Mo(CO)6 on free-standing monolayer MoS2 with 1/16 of the top-layer S atoms removed (molecular adsorbate, areal density 0.72 nm⁻²) was studied in r2SCAN+rVV10 (remark: at best metastable, as a reacted form is lower in r2SCAN+rVV10), where its adsorption-induced deformation energy of the surface equals 0.00 eV, its adsorbate strain energy (distortion/interaction analysis) equals 0.01 eV, its E_int between the deformed adsorbate and surface equals -0.47 eV and its E_c^nl contribution to E_ads equals -0.38 eV.
Within r2SCAN+rVV10, O2 adsorbed on GaN(10-10), with one NH2 on each top Ga and one H on each top N (coverage 1.01 per nm², intact) is found to have an adsorption-induced deformation energy of the surface of 0.00 eV, an adsorbate strain energy (distortion/interaction analysis) of 0.00 eV, an E_int between the deformed adsorbate and surface of -0.15 eV, an E_c^nl contribution to E_ads of -0.10 eV, a ΔE_ZPE on adsorption of 0.01 eV and a highest harmonic vibrational frequency of the adsorbate of 1599 cm^-1.
SiH(NMe2)3 adsorbed on Si0.5Ge0.5(100), with OH on each dimer's Si and H on its Ge, on alternate sides of the row (coverage 0.82 per nm², intact) was studied in r2SCAN+rVV10 (remark: one random arrangement of the alloy), where its adsorption-induced deformation energy of the surface equals 0.21 eV, its adsorbate strain energy (distortion/interaction analysis) equals 0.10 eV, its E_int between the deformed adsorbate and surface equals -1.15 eV and its E_c^nl contribution to E_ads equals -0.52 eV.
Within r2SCAN+rVV10, acetic acid adsorbed on bare zinc-blende ZnS(110) (coverage 0.82 per nm², intact) is found to have an adsorption-induced deformation energy of the surface of 0.17 eV, an adsorbate strain energy (distortion/interaction analysis) of 0.08 eV, an E_int between the deformed adsorbate and surface of -1.34 eV and an E_c^nl contribution to E_ads of -0.23 eV.
Within r2SCAN+rVV10, atomic Br on the unpassivated (-111) facet of m-HfO2 (0.76/nm² coverage) is found to have an adsorption-induced deformation energy of the surface of 0.37 eV, an E_int between the deformed adsorbate and surface of -1.67 eV, an E_c^nl contribution to E_ads of -0.21 eV, a ΔE_ZPE on adsorption of 0.02 eV and a highest harmonic vibrational frequency of the adsorbate of 178 cm^-1.